We ran r2SCAN+rVV10 on a surface In atom (bonded to 5 O, and to O of the adsorbate; 1.4 Å below the adsorbate-free surface's top heavy atom; one of 2 alike) beside the adsorbed product of the step OH* + CF3COOH → O2CCF3* + H2O on hydroxylated bixbyite In2O3(111), with 3.4 bridging OH per nm² (coverage 0.56 per nm²) (remark: the product may have lower forms) and found that its minimum bond distance r_min(In–O) is 2.11 angstrom, its longest In–O bond is 2.33 angstrom and its In(surface)-O(adsorbate) bond distance is 2.23 angstrom.